crystal; case; method; remark; activation energy from the adsorbed reactant [eV]; Ea,app (from the gas-phase reactant) [eV]; ΔETS relative to the clean surface (gas-phase reference for both) [eV]
reaction Ru(CH3)Cp(CO)2* → RuCp(CO)2* + CH3* on Ru(0001) precovered with 7.5 NH per nm²; periodic surface cell of 1.59 square nanometres; rev-vdW-DF2; "this method missed its lab check on clean surfaces' barriers; the layer has a lower arrangement that the search missed"; 1.02; -1.15; 1.24